First-principles data

[transition-state theory on r²SCAN+rVV10 (no better than guessing on published processes)] adsorbate-free TiN(100) versus a-Si3N4 with coverages of 4.3 NH2 nm⁻² and 4.3 NH nm⁻², initial uptake of bis(cyclopentadienyl)ruthenium after the inhibitor acetic acid (100 Pa; a layer with a one-molecule gap in each cell wherever it stays), partial pressure of the precursor: 10 Pa (remark: this method missed its lab check on sticking probabilities; first steps on ideal surfaces, not a film's selectivity; one patch of a glass that a learned potential made; the slab has a lower form; this approach missed its lab check on selectivity; uptake on TiN(100) is rough): log10 of the uptake rate on TiN(100) over that on Si3N4 (150 °C) = 25.8, log10 of the uptake rate on TiN(100) over that on Si3N4 (250 °C) = 21.1, log10 of the uptake rate on TiN(100) over that on Si3N4 (350 °C) = 17.8